Computed values

## DyCdInCl6 [P-31c]
r2SCAN+rVV10 results
remark: 4f levels left out
energy above hull: 40 meV/atom
density: 3.71 g/cm³

## Cd2GeBr6 [P-31m]
r2SCAN+rVV10 results
mean Bader basin volume (Cd): 16.9 Å³
mean Bader basin volume (Ge): 17.5 Å³
mean Bader basin volume (Br): 34.7 Å³

## C20H15BrN2OS [P-1, No. 2]
r2SCAN+rVV10 results
calculated least direct gap: 2.71 eV

## YPdAl11 [C2/m, No. 12]
DFT (r2SCAN) results
mean Bader charge (Y): 1.57 e
mean Bader charge (Pd): -2.87 e
mean Bader charge (Al): 0.12 e

## Hf6CrBi2 [P-62m, No. 189]
DFT (r2SCAN) results
energy of formation: -0.1 eV per atom

## IrBiP [P21/c, No. 14]
DFT (r2SCAN) results
mean Bader basin volume (Ir): 19.3 Å³
mean Bader basin volume (Bi): 23.4 Å³
mean Bader basin volume (P): 17.0 Å³

## ZrMnGa [Amm2]
DFT (r2SCAN) results
states at the Fermi level: 0.65 per eV per atom

## TiFeAs [Pnma, No. 62]
DFT (r2SCAN) results
mean Bader basin volume (Ti): 10.5 Å³
mean Bader basin volume (Fe): 12.4 Å³
mean Bader basin volume (As): 19.5 Å³